We ran r²SCAN+rVV10 on the reaction Si-H* + BCl3 → Si-Cl* + BHCl2 on Si(110), with one H on each top Si atom (1.25 nm² cell) and found that its Si–Cl separation at the saddle point for the bond that forms is 2.57 Å, its B–H separation at the saddle point for the bond that forms is 1.27 Å, its Si–H separation at the saddle point for the bond that breaks is 1.98 Å, its B–Cl separation at the saddle point for the bond that breaks is 1.92 Å, its lower bound on the magnitude of the imaginary vibrational frequency at the transition state is 187 cm^-1 and its zero-point energy correction to the transition-state energy relative to the separated reactants is 0.03 eV. We ran r²SCAN+rVV10 on the etch step (*O)3SiCl + HCl(g) → (*O)2SiCl2 + *OH (HCl breaking the Si-O back bond) on single-silanol-terminated (101) surface of α-cristobalite SiO2 with a hydroxyl density of 4.9 nm⁻² (simulation box with 1.63 nm² in-plane area) and found that its Si-Cl distance at the transition state (a bond that the reaction forms) is 2.24 Å, its O-H distance at the transition state (a bond that the reaction forms) is 0.98 Å, its chlorine–hydrogen separation in the transition state for the bond that breaks is 2.10 Å and its silicon–oxygen separation in the transition state for the bond that breaks is 1.90 Å. We ran r²SCAN+rVV10 on the reaction SiH3(g) + Cl* → SiH3Cl(g) (abstraction by a radical) at a surface Ge atom on chlorine-passivated germanium (111) surface (slab model with a 1.25 nm² lateral cell) and found that its TS distance between the Si and Cl atoms that become bonded is 2.90 Å, its transition-state interatomic distance of the Ge–Cl bond broken in the reaction is 2.22 Å and its lower bound on the imaginary vibrational wavenumber of the transition state is 413 cm^-1. We ran r²SCAN+rVV10 on the reaction Si(nPr)Cl3 → SiC3H7Cl* + Cl* + Cl* (in which further bonds part too; Si(nPr)Cl3 = trichloro(propyl)silane) on clean (110) facet of W (1.13 nm² of surface per supercell) and found that its Si–Cl separation at the saddle point for the bond that breaks is 2.09 Å and its lower bound on the magnitude of the imaginary vibrational frequency at the transition state is 137 cm^-1. When the etch step (*Ge)(*GeH)(*Si)Si(OH) + HCl(g) → (*Ge)(*GeH)SiCl(OH) + *SiH (HCl breaking the Si-Si back bond) on Si0.5Ge0.5(100), with OH on each dimer's Si and H on its Ge, on alternate sides of the row (at the Si that starts bonded to O at 1.66, Si at 2.36, Ge at 2.40 and Ge at 2.47 Å, whose 2.36 Å bond breaks, 1.22 nm² cell) is calculated with r²SCAN+rVV10 (remark: one random arrangement of the alloy), the Si-Cl distance at the transition state (a bond that the reaction forms) is 3.00 Å, the Si-H distance at the transition state (a bond that the reaction forms) is 1.84 Å, the chlorine–hydrogen separation in the transition state for the bond that breaks is 1.83 Å, the TS bond distance of the Si–Si bond cleaved in the reaction is 2.62 Å and the ν_imag(TS) (lower bound) is 770 cm^-1. When the reaction SiMe3Cl → SiMe3* + Cl* (SiMe3Cl = chlorotrimethylsilane) on clean (100)-oriented TiN surface (1.16 nm² of surface per supercell) is calculated with r²SCAN+rVV10 (remark: its electronic state is in doubt), the Si–Cl separation at the saddle point for the bond that breaks is 2.42 Å, the lower bound on the magnitude of the imaginary vibrational frequency at the transition state is 164 cm^-1 and the zero-point energy correction to the transition-state energy relative to the separated reactants is -0.03 eV. When the etch step (*N)3Si(NH2) + HCl(g) → (*N)2SiCl(NH2) + *NH (HCl breaking the Si-N back bond) on amorphous Si3N4 with 4.3 NH2 and 4.3 NH per nm² (initial d(Si–N) = 1.73, 1.73, 1.79, 1.79 Å at one Si site, 1.16 nm² supercell) is calculated with r²SCAN+rVV10 (remark: one patch of a glass that a learned potential made; one site of one small amorphous model; the saddle covers only a later part of the step; the surface is metastable, as it has a lower form), the silicon-chlorine distance in the transition-state geometry, for the bond that forms is 2.25 Å, the nitrogen-hydrogen distance in the transition-state geometry, for the bond that forms is 1.03 Å, the chlorine-hydrogen distance in the transition-state geometry, for the bond that breaks is 2.18 Å, the silicon-nitrogen distance in the transition-state geometry, for the bond that breaks is 2.29 Å and the lower bound on ν‡, the imaginary frequency at the saddle point is 56 cm^-1. We ran r²SCAN+rVV10 on the reaction Cl* + SiMe3* → SiMe3Cl (ligand's removal by a reducing agent's fragment; following SiMe3Cl → SiMe3* + Cl*; the grafted Si is bonded to one Pt of the surface) on unpassivated Pt(111) surface (slab model with a 1.07 nm² lateral cell) (remark: its electronic state is in doubt) and found that its TS distance between the Si and Cl atoms that become bonded is 2.45 Å, its transition-state interatomic distance of the Si–Pt bond broken in the reaction is 2.81 Å, its TS bond length r(Cl–Pt), shortest of 3 bonds broken in the reaction is 2.32 Å, its TS bond length r(Cl–Pt), longest of 3 bonds broken in the reaction is 3.87 Å and its lower bound on the imaginary vibrational wavenumber of the transition state is 138 cm^-1.